DFT results

| crystal | system | theory | remark | result |
|---|---|---|---|---|
| HfO$_{2}$:In (Pca2₁, 6.25% cation-site substitution, 1.56% of O sites vacant for charge balance) | biaxially strained (+2%) (001) film, single Hf$_{30}$In$_{2}$O$_{63}$ SQS, coherent polarization reversal by exchange of the polar and nonpolar spacer layers | r2SCAN+rVV10 | - | volume per cation site (at the transition state) 34.51 Å³; calculated band gap (at the transition state) 3.7 eV |
| Sr,W-codoped polar orthorhombic Hf$_{0.5}$Zr$_{0.5}$O$_{2}$ (Pca2₁) with 6.25% Sr and 6.25% W on the cation sites | zero stress, single Hf$_{14}$Zr$_{14}$Sr$_{2}$W$_{2}$O$_{64}$ SQS, lowest-energy unconstrained switching path found, 32 f.u. reversed | r2SCAN+rVV10 | - | volume per cation site (at the transition state) 34.50 Å³; calculated band gap (at the transition state) 3.0 eV |
| Y- and F-doped o-Hf$_{0.5}$Zr$_{0.5}$O$_{2}$ (Pca2₁), Y on 3.12% of cation sites and F on 1.56% of anion sites | σ = 0, Zr$_{16}$Hf$_{15}$YO$_{63}$F SQS (one configuration), homogeneous P reversal through Pbcm, O anions traversing the metal planes | r2SCAN+rVV10 | - | volume per cation site (at the transition state) 32.90 Å³; calculated band gap (at the transition state) 4.7 eV |
| ZrO$_{2}$:Ga (Pca2₁, 6.25% cation-site substitution, 1.56% of O sites vacant for charge balance) | coherent with the (111) plane of the polar phase at -1% biaxial strain, in its own most stable orientation, one SQS supercell (Zr$_{30}$Ga$_{2}$O$_{63}$) | r2SCAN+rVV10 | the best-oriented polar phase is strongly distorted | volume per cation site 33.57 Å³; mean polar displacement of the anions from their fluorite sites 0.197 Å; mean in-plane stress (positive if tensile) -2.5 GPa |